At the r²SCAN level, Sr4Pt3Ge (space group Pmm2) shows an elastic constant (C11) of 62.7 GPa, an elastic constant (C12) of 36.6 GPa, an elastic constant (C13) of 35.1 GPa, an elastic constant (C22) of 73.6 GPa, an elastic constant (C23) of 41.7 GPa and an elastic constant (C33) of 68.3 GPa.
According to r²SCAN, Ga3 Mn1 Ti4 (space group Pmm2) has a density of 5.96 g/cm³.
At the r²SCAN level, As1 N1 Zr3 (space group Cmcm) shows a resistivity times mean free path along worst axis of 42.7 ×10⁻¹⁶ Ω m².
According to r²SCAN, Mg4Zr5 (space group I4/mmm) has a formation energy of 0.05 eV per atom.
At the r2SCAN+rVV10 shifted to the HSE06 gap level, C₁₈H₂₂CoN₄O₁₆ (space group P-1) shows a refractive index at 589 nm (at 48° from b) of 1.44, a refractive index at 589 nm (at 25° from c) of 1.80 and a refractive index at 589 nm (at 44° from a) of 1.83.
According to r²SCAN, Hf4CrZn3 (space group P4/mmm) has a states at the Fermi level per eV per atom of its element (Hf 5d) of 0.60, a states at the Fermi level per eV per atom of its element (Cr 3d) of 0.90 and a states at the Fermi level per eV per atom of its element (Zn 3d) of 0.010.
At the r2SCAN+rVV10 level, F5 K1 N1 (space group C2/m) shows a density of 2.30 g/cm³.
According to r²SCAN, LaRuP (space group P213) has a plasma frequency of 2.13 eV, a rms Fermi velocity of 3.01 ×10⁵ m/s and a resistivity times mean free path of 34.3 ×10⁻¹⁶ Ω m².